Calculated properties

formula & method & remark & result \\
\hline
Cd on InP(110) & DFT (r2SCAN) & - & energy per unit interface area 0.52 J m⁻² \\
orthorhombic KCuO2(010) grown on orthorhombic GeS(100) & r2SCAN+rVV10 with HSE06 band edges & - & VBO (KCuO2 relative to GeS) -0.28 eV; CBO (KCuO2 relative to GeS) 0.97 eV \\
1L-Bi2Se3/W(110) interface & r2SCAN+rVV10 with HSE06 band edges & the sheet didn't stay whole; this method failed a lab check: a barrier's change between two contacts, against spectra & hole injection barrier 1.344 eV \\
cubic YSe(100)/cubic Li3NbO4(100) stack & r2SCAN+rVV10 with HSE06 band edges & this method failed a lab check: a barrier's change between two metals on one substrate & electron injection barrier 0.33 eV; hole injection barrier 5.15 eV \\